DFT results

* reaction MoCp2Cl2* + Al(CH3)3* → MoCp2Cl* + Al(CH3)3Cl* on Mo(110): harmonic transition-state theory on optB88-vdW//rev-vdW-DF2 (remark: the same calculation in rev-vdW-DF2 missed its lab check on barriers; a pose with a barely broken bond is lower; an adsorbate's ring lies on the surface, and has nearly left its metal; the barrier may be far too high, as the path may not begin at the reactant's lowest pose; only an estimate, as no saddle converged) log10 of the backward rate constant in s⁻¹ (300 °C, per site at unit coverages) -11.0
* the reaction HCOOH* → COOH* + H* on Ru(0001) precovered with 2.5 acac per nm², 1.59 nm² cell, acac: acetylacetonate: harmonic transition-state theory on RPBE//rev-vdW-DF2 (remark: the saddle is mainly another motion than the bond's breaking) log10 of the backward rate constant in s⁻¹ (300 °C, per site at unit coverages) -1.8